Computed values

PET-OMat-S (machine-learned potential) gives a La_U center in UV2 (Fd-3m) (substitution level 1/8) a substitution energy E_sub of 1.29 eV.
PBEsol gives a Nb_Fe center in FePt3 (P4/mmm) (substitution level 1/8) a substitution energy E_sub of -2.15 eV.
HSE06 predicts that a Ni_In center in wolframite indium niobate (substitution level 1/4) (remark: doubtful) has a substitution energy E_sub of 2.75 eV.
PBEsol predicts that a N_O center (next to 4 Lu) in pyrochlore Lu2Ir2O7 (substitution level 1/28) has a substitution energy E_sub of 4.65 eV.
r²SCAN gives a Zr_In center (6-fold site) in In3S4 (I4_1/amd) (substitution level 1/12) (remark: doubtful: it includes the strain energy of another functional's geometry) a substitution energy E_sub of -2.30 eV.
MACE-MPA-0+D3(BJ) (machine-learned potential) predicts that Br substituting for O in ZnO (F-43m) (1 in 16) has a substitution energy E_sub of 2.24 eV.
r²SCAN gives a Pt_Ir center (site 2 of 2) in SrIr2P2 (P3_2) (substitution level 1/18) a substitution energy E_sub of 0.36 eV.
PET-OMat-S+D3(BJ) (machine-learned potential) predicts that a Hf_Nb center in double perovskite strontium aluminum niobate (substitution level 1/4) has a substitution energy E_sub of -1.21 eV.